Computed values

## trigonal PbSi7C8 (space group P3m1), at 10 GPa
DFT-r2SCAN results
lowest zone-center optical phonon frequency (negative if imaginary): 61.72 cm-1

## tetragonal TiWO5 (space group I4mm)
DFT-PBE results
lowest zone-center optical phonon frequency (negative if imaginary): -175.7 cm-1

## γ-GaSe (space group R3m), +1.2% biaxial strain in the (0001) plane
rev-vdW-DF2 results
lowest zone-center optical phonon frequency (negative if imaginary): 55.71 cm-1

## Ag2AuSn (space group P3m1)
PET-OMat-S (machine-learned potential) results
lowest zone-center optical phonon frequency (negative if imaginary): 38.71 cm-1

## tetragonal Ti2Ta2Ru5Ni (space group P4mm)
PET-OMat-S (machine-learned potential) results
lowest zone-center optical phonon frequency (negative if imaginary): 51.97 cm-1

## trigonal In3AlGa2Sb6 (space group P31m)
DFT-PBE results
lowest zone-center optical phonon frequency (negative if imaginary): 35.05 cm-1

## monoclinic HfGeSiN4 (space group Pm)
PET-OMAD-S+D3(BJ) (machine-learned potential) results
lowest zone-center optical phonon frequency (negative if imaginary): -185.2 cm-1

## tetragonal Fe8Co7Ni (space group P4/mmm)
EAM (force field) results
lowest zone-center optical phonon frequency (negative if imaginary): 56.04 cm-1

## cubic Al4AsP3 (space group P-43m), +1.5% biaxial strain in the (111) plane, other dimensions held
DFT-PBE results
lowest zone-center optical phonon frequency (negative if imaginary): 124.8 cm-1

## Cd3Hg3Se2Te4 (space group P3m1)
DFT-PBEsol results
lowest zone-center optical phonon frequency (negative if imaginary): 15.45 cm-1

## cubic Sr2WReO6 (space group Fm-3m)
MACE-MPA-0 (machine-learned potential) results
lowest zone-center optical phonon frequency (negative if imaginary): -161.3 cm-1

## hcp Ag (space group P63/mmc), +2.4% biaxial strain in the (10-10) plane
SCC-DFTB (tight binding) results
lowest zone-center optical phonon frequency (negative if imaginary): 36.16 cm-1

## hexagonal AlGaNAs (space group P-6m2)
vdW-DF-cx results
lowest zone-center optical phonon frequency (negative if imaginary): -195.7 cm-1

## 4H-SiC (space group P63mc), +0.5% biaxial strain in the (0001) plane
DFT-PBE results
lowest zone-center optical phonon frequency (negative if imaginary): 190.9 cm-1

## tetragonal Ag2HgI4, +2.4% biaxial strain in the (001) plane, other dimensions held
DFT-PBEsol results
lowest zone-center optical phonon frequency (negative if imaginary): 28.42 cm-1

## wurtzite CdSe (space group P63mc), +1% uniaxial strain along [0001]
DFT-PBE results
lowest zone-center optical phonon frequency (negative if imaginary): 34.96 cm-1